- In2K2IBr5 (P1): LDA (remark: doubtful: it includes the strain energy of another functional's geometry) energy of mixing from KInI3 and KInBr3 in the R3 structure 5.131 meV/atom